cubic CaLaAuIn in F4̄3m by AM05 -> density of states within about 0.2 eV of the Fermi energy 0.617 states/eV per atom, mean magnitude of the group velocity on the Fermi surface 5.015 10⁵ m/s
BeAg2TiSe4 in I-4 by CAM-B3LYP -> volume 24 Å3/atom